Calculations on a Ga-on-Ir substitution (GaIr) in Ca1 Ir1 O3 (space group No. 182) (1 in every 6 substituted) with DFT (r2SCAN) yield a substitution energy of -2.53 eV.

Calculations on a Ta-on-Sr substitution (TaSr) (site 1 of 2) in Co1 Fe2 O9 Sr3 (space group No. 164) (1 in every 9 substituted) with DFT-PBEsol yield a substitution energy of 1.33 eV.

Calculations on a Ge-on-Mg substitution (Ge_Mg) in Mg1 O3 V1 (space group No. 63) (1 in every 8 substituted) with DFT (LDA) (remark: doubtful: it includes the strain energy of another functional's geometry) yield a substitution energy of 3.89 eV.

Calculations on a Sn-on-Bi substitution (SnBi) in CuAu-type LiBi (1 in every 16 substituted) with DFT (r2SCAN) yield a substitution energy of 0.22 eV.

Calculations on a Cd-on-Ag substitution (CdAg) in Ag1 La2 O1 P2 (space group No. 12) (1 in every 6 substituted) with DFT (r2SCAN) yield a substitution energy of 0.53 eV.

Calculations on Cu substituting for Au in ZrAu2 (space group I4/mmm) (1 in 18) with DFT (r2SCAN) yield a substitution energy of 0.84 eV.

With DFT (r2SCAN), we obtain for a Si-on-P substitution (SiP) (site 1 of 4) in Al1 As2 Ga5 P4 (space group No. 6) (1 in every 8 substituted) a substitution energy of 1.95 eV.

With DFT-PBEsol, we obtain for Cl substituting for Se in Mg2Zn2SeTe3 (space group Pm) (1 in 4) a substitution energy of 0.44 eV.